First-principles data

| Crystal | Case | Method | Remark | Result |
|---|---|---|---|---|
| the aqueous equilibrium [Pd(H2O)4]²⁺ + C2H3N3 ⇌ [Pd(C2H3N3)(H2O)3]²⁺ + H2O | ligand, in any protonation state: 1,2,4-triazole | r2SCAN-D4/SMD//B3LYP-D4 with 12 explicit outer waters | the same calculation in ωB97M-V/SMD missed its lab check; the method's mean absolute error on like measurements is 1.9 log units; a structure keeps a stray imaginary mode | log K for binding at 25 °C 9.7 |
| the reaction Ir(acac)(CO)2* + O* → Ir(CH3C(O)CC(CH3)O)(CO)2* + OH* on Ir(211) | acac: acetylacetonate | RPBE//rev-vdW-DF2 | - | Ea relative to separately adsorbed reactants 2.40 eV |
| bare TiN(100) slab | reaction MoOCl4 → MoOCl3* + Cl* at a full inhibitor layer of butylphosphonic acid (bound by BuPO3H2 → PC4H10O3* + ½ H2; 5.6 per nm²), 1.78 nm² cell, gas at 10 Pa | transition-state theory on rev-vdW-DF2//r2SCAN+rVV10 | not checked against measurements; a surface atom is drawn up, over an unknown barrier; each molecule is taken to wait as the bound ion; from a constrained structure, not a true saddle; its electronic state is in doubt; the adsorbed precursor is ionized, so this holds only at about one per cell; the final products' energy is unknown; with estimated vibrations | log10 of the net rate per site in s⁻¹ at 250 °C, for this reaction in the absence of competing ones -52.6; log10 of the net rate per site in s⁻¹ at 400 °C, for this reaction in the absence of competing ones -41.3; log10 of the net rate per site in s⁻¹ at 550 °C, for this reaction in the absence of competing ones -34.1 |
| hydroxyl-terminated monoclinic HfO2(-111) with 2.3 terminal and 2.3 bridged OH per nm² | gain peak (mostly the O-H stretch of hydrogen-bonded OH bonded to two Hf) in the infrared difference spectrum (after less before, reacting groups only, field normal to the surface, 20 cm-1 line width) of the step O-H* + HfBr4 → O-HfBr3* + HBr, 1.3 nm² cell | r2SCAN+rVV10 | not checked against measurements; the product may have lower forms | IR band strength gained per cell, quoted for a single line with the same peak height 25 km/mol |
| gas-phase dissociative ionization e⁻ + MoO2Cl(OEt) → MoO2(OEt)⁺ + Cl + 2 e⁻ | - | CCSD(T)//ωB97X-D3(BJ) | not checked against measurements; some of this molecule's thresholds have a large triples correction | reaction threshold energy from thermochemistry at 0 K 12.71 eV |
| W (bcc)/NiAl (CsCl prototype) junction with both layers (110)-oriented | listed from the bottom up, matched at 6:4 surface cells, strained by up to 2.2%, each crystal's close-packed rows turned from the last one's by 16° | RPBE | the same calculation in r2SCAN missed its lab check; an idealized interface | interfacial work of adhesion, NiAl overlayer on W 3.40 J/m2 |
| conversion of adsorbed CH2CO and adsorbed oxygen into adsorbed CHCO and adsorbed OH on Pt(111) | - | rev-vdW-DF2 | - | transition-state C–H bond length for the bond being broken 1.38 angstrom; r(H···O) of the newly forming bond in the transition structure 1.23 angstrom; rigid-slab imaginary frequency at the first-order saddle point, given as a positive number 1311 cm⁻¹; net Bader charge of the adsorbate at the transition state -0.60 e; ZPE difference between transition state and initial state -0.15 eV |
| a-InGaZnO4 model prepared by cooling at 3 K/ps | O atom (bonded to 3 In and 1 Zn; 3.62 Å from the defect) at interstitial H (charge -1; as a hydroxyl; nearest metals Ga at 2.5 Å, Zn at 2.5 Å, In at 2.6 Å, In at 2.6 Å and Zn at 3.3 Å) | LAK on r2SCAN geometries | such values missed their lab check; a learned potential made the glass; it may ionize in a larger cell; metals trap two of the electrons, and in HSE06 such forms are almost never as stable as charge +1 | ¹⁷O quadrupole coupling C_Q (eQV_zz/h) -2.25 MHz |